r2SCAN gives KCrSbO6 (space group P21/m) a density of 3.38 g/cm3, a decomposition energy ΔEd (compound minus competing phases) of 32 meV/atom and a crystal binding energy relative to isolated atoms of 4.43 eV atom⁻¹.

phonons alone in r²SCAN, at 300 K predicts that LiRuAl2 (space group Fm-3m) has an electron λ_mfp (300 K, r2SCAN) of 7.8 nm.